copper niobium oxide (CuNbO3) (R-3c), (11-23) slab by r2SCAN → specific surface energy 0.9 J/m^2
zinc gold indium telluride (Zn2AuInTe4) (I-42m), (101) slab by r²SCAN+rVV10 → specific surface energy 0.4 J/m^2
intermetallic Fe2CoAl (Immm), (112) slab by r2SCAN → specific surface energy 2.3 J/m^2
intermetallic CaAl3 (P63/mmc), (10-11) slab by r2SCAN → specific surface energy 0.9 J/m^2
TlInS2-II (R-3m), (10-14) slab by PBEsol → specific surface energy 0.3 J/m^2
Ti2InP (P63/mmc), (10-11) surface by r2SCAN → specific surface energy 1.3 J/m^2
intermetallic Ca2Cu9Zn8 (R-3m), (10-11) slab by r2SCAN → specific surface energy 1.2 J/m^2
NaGeN (P63mc), (20-23) slab by r2SCAN (remark: may be polar) → specific surface energy 1.0 J/m^2
bismuth phosphide (BiP) (C2/m), (001) slab by PBEsol → specific surface energy 0.1 J/m^2
copper palladium oxide (CuPd3O4) (Pmna), (121) slab by r²SCAN+rVV10 → specific surface energy 1.4 J/m^2
intermetallic TiTaRe2 (P4/mmm), (111) slab by r2SCAN → specific surface energy 3.3 J/m^2
intermetallic MgAg7 (Fm-3m), (100) slab by r2SCAN → specific surface energy 1.0 J/m^2